Relaxed structures from a DFT study of S on As's site next to a vacancy of In in InGaAs2 (P-4m2)

They can include metastable forms and reference structures, such as a clean host or a free molecule. Learned potentials proposed many of the starting structures, and made any amorphous part.

A periodic cell (As127Ga64In63S), relaxed in r2SCAN:
255
Lattice="-16.6121 0 11.8449 16.6121 0 11.8449 0 16.6121 -11.8449" pbc="T T T"
As -0.001 14.895 -10.431
Ga -1.923 14.52 -8.95
Ga 1.922 14.52 -8.95
As -2.041 16.607 -7.542
As 2.04 16.607 -7.542
In -0.001 8.305 -5.92
In -0.001 12.447 -5.911
In -4.138 12.464 -5.925
In 4.136 12.464 -5.925
As -0.001 6.219 -4.329
As -4.151 10.381 -4.325
As -0.001 10.372 -4.311
As 4.15 10.381 -4.325
As -8.334 14.544 -4.316
As -4.159 14.545 -4.326
As -0.001 14.532 -4.314
As 4.157 14.545 -4.326
As 8.333 14.544 -4.316
Ga -2.078 10.364 -2.957
Ga 2.077 10.364 -2.957
Ga -6.248 14.54 -2.963
Ga -2.082 14.531 -2.956
Ga 2.081 14.531 -2.956
Ga 6.246 14.54 -2.963
Ga -2.058 6.191 -2.942
Ga 2.056 6.191 -2.942
As -2.077 8.281 -1.596
As 2.076 8.281 -1.596
As -2.081 12.448 -1.599
As 2.08 12.448 -1.599
As -6.241 12.459 -1.605
As 6.24 12.459 -1.605
As -2.096 16.61 -1.592
As 2.095 16.61 -1.592
In -4.132 4.138 -0.002
In 4.131 4.138 -0.002
In -8.307 8.307 0.002
In -4.158 8.29 -0.002
In -0.001 8.27 0
In 4.156 8.29 -0.002
In 8.306 8.307 0.002
In -0.001 12.44 -0.005
In -8.321 12.46 -0.005
In -4.163 12.452 -0.008
In 4.161 12.452 -0.008
In 8.32 12.46 -0.005
In -12.747 16.593 -0.002
In -8.413 16.61 -0.002
In 8.411 16.61 -0.002
In 12.745 16.593 -0.002
In 0 4.079 0.066
As -4.061 2.064 1.595
As 4.059 2.064 1.595
As -8.305 6.227 1.601
As -4.149 6.216 1.6
As -0.001 6.193 1.615
As 4.148 6.216 1.6
As 8.303 6.227 1.601
As -12.472 10.402 1.6
As -8.313 10.386 1.601
As -4.163 10.373 1.588
As -0.001 10.357 1.59
As 4.161 10.373 1.588
As 8.311 10.386 1.601
As 12.471 10.402 1.6
As -12.534 14.538 1.609
As -8.337 14.536 1.596
As -4.171 14.532 1.586
As -0.001 14.526 1.585
As 4.17 14.532 1.586
As 8.335 14.536 1.596
As 12.532 14.538 1.609
S 0 2.065 1.665
Ga -2.085 10.371 2.945
Ga 2.083 10.371 2.945
Ga -10.427 14.543 2.945
Ga -2.085 14.532 2.943
Ga 2.084 14.532 2.943
Ga 10.425 14.543 2.946
Ga -6.173 2.064 2.954
Ga -1.992 2.1 2.991
Ga 1.99 2.1 2.991
Ga 6.172 2.064 2.954
Ga -10.385 6.231 2.964
Ga -6.227 6.225 2.962
Ga -2.08 6.228 2.974
Ga 2.078 6.228 2.973
Ga 6.225 6.225 2.963
Ga 10.384 6.231 2.964
Ga -14.553 10.399 2.969
Ga -10.397 10.388 2.96
Ga -6.232 10.382 2.962
Ga 6.231 10.382 2.962
Ga 10.395 10.388 2.96
Ga 14.552 10.399 2.969
Ga -6.246 14.535 2.955
Ga 6.245 14.535 2.955
As -6.218 4.142 4.322
As 6.217 4.142 4.322
As -2.06 4.165 4.35
As 2.059 4.165 4.35
As -10.391 8.307 4.327
As -6.23 8.304 4.324
As -2.078 8.307 4.325
As 2.077 8.307 4.325
As 6.228 8.304 4.324
As 10.39 8.307 4.327
As -2.089 12.449 4.295
As 2.088 12.45 4.295
As -14.552 12.474 4.325
As -10.396 12.47 4.322
As -6.228 12.465 4.327
As 6.227 12.465 4.327
As 10.394 12.47 4.322
As 14.551 12.474 4.325
As -10.406 16.61 4.324
As 10.405 16.61 4.324
In -8.298 0.001 5.92
In -4.117 0.01 5.91
In -0.001 0.005 5.94
In 4.116 0.009 5.91
In 8.296 0 5.92
In -8.306 4.142 5.921
In -4.153 4.149 5.935
In 4.152 4.149 5.935
In 8.305 4.142 5.921
In -12.471 8.296 5.929
In -8.311 8.306 5.92
In -4.154 8.314 5.926
In 0 8.306 5.924
In 4.153 8.314 5.927
In 8.309 8.306 5.919
In 12.469 8.296 5.929
In -0.001 12.423 5.872
In -8.309 12.468 5.921
In -4.14 12.472 5.93
In 4.138 12.472 5.93
In 8.308 12.468 5.921
In -4.15 16.61 5.914
In -0.001 16.605 5.893
In 4.149 16.61 5.914
In -0.001 4.165 5.965
As 0 14.499 7.442
As -12.5 2.058 7.532
As -8.336 2.068 7.531
As -4.164 2.071 7.532
As -0.001 2.076 7.546
As 4.162 2.071 7.532
As 8.334 2.068 7.531
As 12.499 2.058 7.532
As -12.476 6.212 7.531
As -8.31 6.225 7.516
As -4.153 6.235 7.524
As -0.001 6.246 7.543
As 4.152 6.235 7.524
As 8.309 6.225 7.516
As 12.474 6.212 7.531
As -8.307 10.386 7.516
As -4.147 10.392 7.524
As -0.001 10.383 7.513
As 4.145 10.392 7.524
As 8.306 10.386 7.516
As -4.113 14.553 7.534
As 4.111 14.553 7.534
Ga -10.43 2.061 8.894
Ga -6.253 2.075 8.888
Ga -2.085 2.082 8.898
Ga 2.084 2.082 8.898
Ga 6.252 2.075 8.888
Ga 10.428 2.061 8.894
Ga -10.39 6.22 8.881
Ga -6.235 6.234 8.882
Ga -2.082 6.247 8.897
Ga 2.08 6.247 8.897
Ga 6.234 6.234 8.882
Ga 10.388 6.22 8.881
Ga -10.383 10.379 8.879
Ga -6.227 10.392 8.879
Ga -2.067 10.41 8.894
Ga 2.065 10.41 8.894
Ga 6.226 10.391 8.879
Ga 10.382 10.379 8.878
Ga -6.185 14.545 8.896
Ga 6.184 14.545 8.896
Ga -2.002 14.565 8.894
Ga 2.001 14.566 8.895
As -10.4 4.145 10.248
As 10.399 4.145 10.247
As -6.243 4.155 10.245
As 6.242 4.155 10.245
As -10.381 8.299 10.242
As -6.232 8.313 10.244
As 6.23 8.313 10.244
As 10.38 8.299 10.242
As -6.211 12.463 10.248
As 6.21 12.463 10.248
As -10.552 -0.001 10.276
As -6.299 0 10.254
As 6.298 0 10.253
As 10.55 -0.001 10.276
As -14.566 4.092 10.259
As 14.565 4.093 10.259
As -2.082 4.163 10.252
As 2.081 4.163 10.252
As -2.077 8.326 10.25
As 2.076 8.326 10.25
As -2.03 12.479 10.252
As 2.029 12.48 10.252
As -1.668 16.6 10.279
As 1.665 16.6 10.28
In -4.195 0 11.839
In -0.001 0 11.843
In 4.193 0 11.84
In -8.321 4.152 11.844
In -4.164 4.162 11.842
In -0.001 4.176 11.846
In 4.163 4.162 11.842
In 8.32 4.152 11.844
In -4.155 8.328 11.846
In 4.153 8.328 11.846
In -4.117 12.479 11.834
In 4.115 12.479 11.834
In -0.001 8.36 11.851
In 0 12.641 11.95
As -8.35 2.074 13.443
As -4.176 2.079 13.433
As -0.001 2.085 13.431
As 4.174 2.079 13.433
As 8.349 2.074 13.443
As -4.161 6.242 13.435
As 4.16 6.241 13.435
As -0.001 6.261 13.433
As -0.001 10.448 13.434
Ga -6.253 2.075 14.8
Ga -2.086 2.078 14.787
Ga 2.085 2.078 14.787
Ga 6.252 2.075 14.8
Ga -2.081 6.245 14.791
Ga 2.08 6.245 14.791
As -2.084 -0.002 16.142
As 2.082 -0.002 16.143
As -2.088 4.161 16.138
As 2.087 4.161 16.138
As -6.24 -0.001 16.163
As 6.239 -0.001 16.163
As -6.228 4.146 16.172
As 6.227 4.146 16.172
As -2.075 8.31 16.166
As 2.073 8.31 16.166
In -0.001 4.18 17.715
In -4.138 4.138 17.772
In 4.137 4.139 17.772
As -0.001 2.103 19.285
Ga -2.003 2.005 20.729
Ga 2.002 2.004 20.729

A periodic cell (As127Ga64In63S), relaxed in HSE06:
255
Lattice="-16.6389 0 11.8529 16.6389 0 11.8529 0 16.6389 -11.8529" pbc="T T T"
As -0.001 14.89 -10.408
Ga -1.923 14.53 -8.929
Ga 1.921 14.53 -8.929
As -2.046 16.632 -7.529
As 2.045 16.632 -7.529
In -0.001 8.326 -5.925
In -4.152 12.485 -5.917
In -0.001 12.466 -5.9
In 4.151 12.485 -5.917
As -0.001 6.235 -4.341
As -4.162 10.394 -4.326
As -0.001 10.387 -4.309
As 4.16 10.394 -4.326
As -8.367 14.571 -4.314
As -4.175 14.57 -4.322
As -0.001 14.556 -4.31
As 4.174 14.57 -4.322
As 8.366 14.571 -4.314
Ga -2.084 10.38 -2.954
Ga 2.083 10.38 -2.954
Ga -6.273 14.566 -2.961
Ga -2.09 14.555 -2.954
Ga 2.089 14.555 -2.954
Ga 6.272 14.566 -2.961
Ga -2.058 6.204 -2.946
Ga 2.057 6.204 -2.946
As -2.081 8.292 -1.587
As 2.08 8.292 -1.587
As -6.259 12.478 -1.598
As -2.088 12.467 -1.591
As 2.087 12.467 -1.592
As 6.257 12.478 -1.598
As -2.109 16.636 -1.581
As 2.108 16.636 -1.582
As -10.648 16.636 -1.545
As 10.646 16.636 -1.545
In -4.132 4.144 -0.006
In 4.131 4.144 -0.006
In -8.321 8.32 0.01
In -4.168 8.298 -0.001
In -0.001 8.284 0.004
In 4.167 8.298 -0.001
In 8.32 8.32 0.01
In -8.34 12.48 0
In -4.176 12.47 -0.008
In -0.001 12.459 -0.007
In 4.175 12.47 -0.008
In 8.339 12.48 0
In -12.867 16.616 0.035
In -8.472 16.636 -0.002
In 8.471 16.636 -0.002
In 12.865 16.616 0.035
In -0.001 4.099 0.088
As -4.04 2.075 1.599
As 4.039 2.075 1.599
As -8.318 6.234 1.604
As -4.154 6.22 1.6
As -0.001 6.213 1.627
As 4.153 6.22 1.6
As 8.317 6.234 1.605
As -12.493 10.421 1.6
As -8.326 10.404 1.604
As -4.175 10.384 1.582
As -0.001 10.375 1.588
As 4.174 10.384 1.582
As 8.324 10.404 1.604
As 12.492 10.421 1.6
As -12.576 14.547 1.614
As -0.001 14.55 1.577
As 12.575 14.547 1.615
As -8.357 14.561 1.596
As -4.184 14.554 1.58
As 4.183 14.554 1.58
As 8.356 14.561 1.596
S -0.001 2.09 1.686
Ga -2.094 10.382 2.941
Ga 2.093 10.382 2.941
Ga -10.448 14.572 2.948
Ga -2.091 14.554 2.933
Ga 2.09 14.554 2.933
Ga 10.447 14.572 2.948
Ga -6.178 2.059 2.959
Ga -1.986 2.109 3.018
Ga 1.985 2.109 3.018
Ga 6.177 2.059 2.959
Ga -10.404 6.238 2.973
Ga -6.236 6.23 2.97
Ga -2.085 6.237 2.986
Ga 2.084 6.237 2.986
Ga 6.235 6.23 2.97
Ga 10.402 6.238 2.973
Ga -14.573 10.415 2.981
Ga -10.414 10.409 2.967
Ga -6.241 10.401 2.971
Ga 6.24 10.401 2.971
Ga 10.413 10.409 2.967
Ga 14.572 10.415 2.981
Ga -6.258 14.561 2.959
Ga 6.257 14.561 2.959
As -6.227 4.142 4.334
As 6.225 4.142 4.334
As -10.408 8.321 4.338
As -6.239 8.315 4.335
As -2.084 8.321 4.336
As 2.083 8.321 4.336
As 6.238 8.315 4.335
As 10.407 8.321 4.338
As -10.412 12.495 4.334
As -6.231 12.489 4.342
As -2.102 12.465 4.289
As 2.101 12.465 4.289
As 6.23 12.489 4.342
As 10.411 12.495 4.334
As -10.422 16.635 4.34
As -6.244 16.637 4.333
As -2.093 16.637 4.293
As 2.091 16.637 4.293
As 6.243 16.637 4.333
As 10.421 16.635 4.34
As -2.063 4.177 4.376
As 2.062 4.177 4.376
As -14.573 12.485 4.355
As 14.571 12.485 4.355
In -0.001 12.406 5.836
In -8.316 -0.001 5.928
In -4.126 0.009 5.922
In 4.124 0.009 5.922
In 8.315 -0.001 5.928
In -8.324 4.14 5.93
In 8.323 4.14 5.93
In -12.489 8.308 5.938
In -8.324 8.319 5.927
In -4.162 8.329 5.935
In -0.001 8.313 5.929
In 4.161 8.329 5.935
In 8.323 8.319 5.927
In 12.487 8.308 5.938
In -8.318 12.495 5.928
In -4.138 12.499 5.943
In 4.137 12.499 5.944
In 8.317 12.495 5.928
In -4.148 16.635 5.92
In -0.001 16.633 5.864
In 4.146 16.635 5.92
In -0.001 0.003 5.953
In -4.164 4.154 5.95
In -0.001 4.171 5.986
In 4.163 4.154 5.95
As -0.001 14.497 7.376
As -8.369 2.066 7.541
As -4.18 2.073 7.543
As 4.179 2.073 7.543
As 8.368 2.066 7.541
As -12.496 6.219 7.535
As -8.324 6.232 7.517
As -4.163 6.247 7.531
As 4.162 6.247 7.531
As 8.323 6.232 7.517
As 12.495 6.219 7.535
As -8.319 10.405 7.516
As -4.152 10.412 7.528
As -0.001 10.395 7.511
As 4.151 10.412 7.528
As 8.318 10.405 7.516
As -12.555 2.049 7.551
As 12.554 2.049 7.551
As -0.001 2.076 7.557
As -0.001 6.257 7.553
As -4.085 14.586 7.553
As 4.084 14.586 7.553
Ga -10.472 2.057 8.91
Ga -6.279 2.074 8.9
Ga -2.093 2.083 8.91
Ga 2.092 2.083 8.91
Ga 6.278 2.074 8.9
Ga 10.471 2.057 8.91
Ga -10.406 6.226 8.889
Ga -6.249 6.245 8.894
Ga 6.248 6.245 8.894
Ga 10.405 6.226 8.889
Ga -2.087 6.257 8.909
Ga 2.086 6.257 8.909
Ga -10.395 10.395 8.89
Ga -6.238 10.411 8.887
Ga -2.068 10.424 8.899
Ga 2.067 10.424 8.899
Ga 6.237 10.411 8.887
Ga 10.394 10.395 8.89
Ga -6.17 14.574 8.909
Ga -1.945 14.558 8.876
Ga 1.944 14.558 8.876
Ga 6.169 14.574 8.909
As -6.341 -0.001 10.275
As 6.339 -0.001 10.275
As -14.604 4.102 10.276
As -10.422 4.148 10.263
As 10.421 4.148 10.263
As 14.603 4.102 10.276
As -6.26 4.161 10.26
As -2.088 4.17 10.267
As 2.087 4.17 10.267
As 6.259 4.161 10.259
As -10.394 8.308 10.256
As -6.245 8.33 10.258
As -2.081 8.342 10.266
As 2.08 8.342 10.266
As 6.244 8.33 10.258
As 10.392 8.308 10.256
As -6.217 12.485 10.262
As -2.02 12.495 10.271
As 2.018 12.495 10.271
As 6.216 12.485 10.262
As -1.444 16.624 10.256
As 1.443 16.624 10.256
In -4.221 -0.001 11.844
In -0.001 -0.001 11.844
In 4.22 -0.001 11.844
In -4.118 12.496 11.837
In 4.117 12.496 11.837
In -8.34 4.156 11.858
In -4.177 4.169 11.85
In -0.001 4.182 11.853
In 4.175 4.169 11.85
In 8.339 4.156 11.858
In -4.165 8.345 11.855
In 4.164 8.345 11.855
In -0.001 8.372 11.862
In -0.001 12.643 11.98
As -4.189 2.081 13.434
As -0.001 2.087 13.431
As 4.188 2.081 13.434
As -4.173 6.255 13.436
As -0.001 6.27 13.438
As 4.172 6.254 13.436
As -8.372 2.074 13.451
As 8.37 2.074 13.451
As -0.001 10.452 13.454
Ga -6.265 2.074 14.814
Ga -2.092 2.081 14.787
Ga 2.091 2.081 14.787
Ga 6.264 2.074 14.814
Ga -2.091 6.26 14.795
Ga 2.089 6.26 14.795
As -2.102 4.172 16.14
As 2.101 4.172 16.14
As -6.231 4.147 16.196
As 6.23 4.147 16.196
As -2.081 8.322 16.186
As 2.08 8.322 16.186
In -0.001 4.225 17.685
In -4.136 4.137 17.794
In 4.134 4.137 17.794
As -0.001 2.134 19.226
Ga -1.944 2.033 20.721
Ga 1.943 2.033 20.721

A periodic cell (As127Ga64In63S, net moment 2 μB), relaxed in HSE06:
255
Lattice="-16.6389 0 11.8529 16.6389 0 11.8529 0 16.6389 -11.8529" pbc="T T T"
As 0 14.558 -10.245
Ga -2.084 14.585 -8.891
Ga 2.083 14.585 -8.891
In 0 8.313 -5.92
In -4.161 12.484 -5.921
In 0 12.479 -5.914
In 4.16 12.484 -5.921
In 0 16.635 -5.903
As 0 6.226 -4.331
As -4.158 10.395 -4.33
As 0 10.393 -4.325
As 4.157 10.395 -4.33
As -8.339 14.566 -4.324
As -4.163 14.569 -4.332
As 0 14.555 -4.315
As 4.162 14.569 -4.332
As 8.338 14.566 -4.324
Ga -2.081 10.387 -2.958
Ga 2.08 10.387 -2.958
Ga 6.242 10.399 -2.963
Ga -6.254 14.566 -2.965
Ga -2.088 14.556 -2.955
Ga 2.087 14.556 -2.955
Ga 6.253 14.566 -2.965
Ga -2.061 6.201 -2.938
Ga 2.06 6.201 -2.938
As -2.079 8.299 -1.592
As 2.078 8.299 -1.592
As -6.246 12.481 -1.599
As -2.084 12.47 -1.592
As 2.083 12.47 -1.592
As 6.245 12.481 -1.599
In -4.144 4.149 0
In 4.143 4.149 0
In -8.32 8.318 0.004
In -4.162 8.31 -0.001
In 0 8.284 0.003
In 4.161 8.31 -0.001
In 8.319 8.318 0.004
In -8.33 12.48 -0.003
In -4.168 12.475 -0.002
In 0 12.464 0
In 4.167 12.475 -0.002
In 8.329 12.48 -0.003
In -12.709 16.636 -0.041
In 12.707 16.636 -0.04
In 0 4.078 0.065
As -4.081 2.066 1.587
As 4.08 2.066 1.586
As -8.32 6.236 1.599
As -4.158 6.231 1.596
As 0 6.198 1.61
As 4.157 6.231 1.596
As 8.319 6.236 1.599
As -12.482 10.408 1.596
As -8.324 10.401 1.597
As -4.167 10.393 1.59
As 0 10.375 1.59
As 4.166 10.393 1.59
As 8.323 10.401 1.597
As 12.481 10.408 1.596
As -12.497 14.576 1.583
As -8.333 14.56 1.592
As -4.17 14.558 1.589
As 0 14.552 1.588
As 4.169 14.558 1.589
As 8.332 14.56 1.592
As 12.496 14.575 1.584
S 0 2.061 1.67
Ga -6.189 2.071 2.955
Ga -2.008 2.12 2.976
Ga 2.007 2.12 2.975
Ga 6.187 2.071 2.955
Ga -10.401 6.237 2.97
Ga -6.238 6.236 2.965
Ga -2.083 6.244 2.972
Ga 2.082 6.244 2.972
Ga 6.237 6.236 2.965
Ga 10.4 6.237 2.97
Ga -14.561 10.414 2.963
Ga -10.404 10.401 2.969
Ga -6.242 10.4 2.966
Ga -2.085 10.395 2.954
Ga 2.085 10.395 2.954
Ga 6.241 10.4 2.966
Ga 10.403 10.401 2.969
Ga 14.56 10.414 2.963
Ga -10.414 14.566 2.955
Ga -6.248 14.56 2.96
Ga -2.085 14.56 2.953
Ga 2.084 14.56 2.953
Ga 6.247 14.56 2.96
Ga 10.413 14.566 2.955
As -2.055 0.027 4.327
As 2.054 0.027 4.327
As -6.232 4.151 4.329
As 6.231 4.151 4.329
As -10.407 8.317 4.338
As -6.243 8.317 4.331
As -2.082 8.322 4.333
As 2.081 8.322 4.333
As 6.242 8.317 4.331
As 10.406 8.317 4.338
As -14.568 12.494 4.336
As -10.404 12.487 4.331
As -6.237 12.483 4.334
As -2.087 12.475 4.314
As 2.086 12.475 4.314
As 6.236 12.483 4.334
As 10.403 12.487 4.332
As 14.567 12.494 4.336
As -2.066 4.176 4.353
As 2.065 4.176 4.353
In -8.317 0.002 5.926
In -4.147 0.014 5.921
In 4.146 0.014 5.921
In 8.316 0.002 5.926
In -8.32 4.15 5.926
In 8.319 4.15 5.926
In -4.163 4.156 5.935
In 4.162 4.156 5.935
In -12.489 8.307 5.936
In -8.322 8.318 5.928
In -4.164 8.321 5.927
In 0 8.319 5.927
In 4.163 8.321 5.927
In 8.321 8.318 5.928
In 12.488 8.308 5.936
In -8.318 12.487 5.928
In -4.15 12.491 5.931
In 0 12.463 5.896
In 4.149 12.491 5.932
In 8.317 12.487 5.928
In -0.001 16.633 5.91
In 0 4.171 5.961
As -12.519 2.06 7.542
As -8.341 2.074 7.531
As -4.168 2.079 7.533
As 0 2.079 7.539
As 4.167 2.079 7.533
As 8.34 2.074 7.53
As 12.517 2.06 7.542
As -12.497 6.222 7.535
As -8.324 6.234 7.519
As -4.161 6.242 7.524
As 4.16 6.242 7.524
As 8.323 6.234 7.519
As 12.496 6.222 7.535
As 0 6.252 7.54
As -8.319 10.402 7.519
As -4.161 10.403 7.517
As 0 10.4 7.514
As 4.16 10.403 7.517
As 8.318 10.402 7.519
As 0 14.536 7.473
As -4.132 14.572 7.529
As 4.131 14.572 7.529
Ga -10.435 2.065 8.895
Ga -6.259 2.077 8.895
Ga -2.086 2.081 8.902
Ga 2.085 2.081 8.902
Ga 6.258 2.078 8.895
Ga 10.434 2.066 8.895
Ga -10.406 6.231 8.89
Ga -6.245 6.24 8.89
Ga -2.085 6.247 8.9
Ga 2.084 6.247 8.9
Ga 6.244 6.24 8.89
Ga 10.405 6.231 8.89
Ga -6.238 10.406 8.889
Ga -2.08 10.408 8.884
Ga 2.079 10.408 8.884
Ga 6.237 10.406 8.889
Ga 10.396 10.399 8.889
Ga -6.207 14.572 8.894
Ga -2.034 14.619 8.897
Ga 2.033 14.621 8.898
Ga 6.206 14.572 8.894
As -2.084 12.498 10.227
As 2.083 12.498 10.227
As -10.52 0 10.282
As -6.29 0.001 10.267
As -2.094 -0.002 10.267
As 2.094 -0.002 10.267
As 6.289 0.001 10.267
As 10.519 0 10.282
As -14.586 4.096 10.278
As 14.585 4.097 10.278
As -10.414 4.152 10.259
As -6.25 4.16 10.26
As -2.085 4.164 10.264
As 2.084 4.164 10.264
As 6.249 4.16 10.26
As 10.413 4.152 10.259
As -10.399 8.314 10.256
As -6.242 8.323 10.257
As -2.083 8.331 10.26
As 2.082 8.331 10.26
As 6.241 8.323 10.257
As 10.398 8.314 10.256
As -6.228 12.485 10.258
As 6.227 12.485 10.258
As -1.72 16.609 10.34
As 1.716 16.609 10.342
In -8.399 0 11.849
In 8.398 0 11.849
In -4.141 12.487 11.85
In 0 12.52 11.799
In 4.14 12.487 11.85
In -4.192 0.001 11.851
In 0 -0.001 11.853
In 4.191 0.001 11.851
In -8.333 4.157 11.853
In -4.169 4.162 11.854
In 0 4.171 11.854
In 4.168 4.162 11.854
In 8.332 4.157 11.853
In -4.163 8.327 11.854
In 0 8.347 11.853
In 4.162 8.327 11.854
As -8.357 2.078 13.449
As -4.178 2.081 13.445
As 0 2.085 13.443
As 4.177 2.081 13.445
As 8.356 2.078 13.449
As -4.164 6.245 13.446
As 4.163 6.245 13.446
As 0 6.259 13.445
As 0 10.445 13.443
Ga -6.262 2.078 14.814
Ga -2.088 2.08 14.807
Ga 2.087 2.08 14.807
Ga 6.261 2.078 14.814
Ga -2.083 6.249 14.811
Ga 2.082 6.249 14.811
As -10.411 0 16.185
As -6.245 0 16.182
As -2.084 0 16.171
As 2.083 0 16.171
As 6.244 0 16.182
As 10.41 0 16.185
As -6.235 4.152 16.192
As -2.085 4.164 16.171
As 2.084 4.164 16.171
As 6.234 4.152 16.192
As -2.076 8.328 16.184
As 2.075 8.328 16.184
In -4.159 0.001 17.775
In 4.158 0.001 17.776
In -4.146 4.14 17.792
In 4.145 4.14 17.792
In 0 4.162 17.757
As 0 2.086 19.337
Ga -2.023 1.987 20.771
Ga 2.023 1.986 20.772
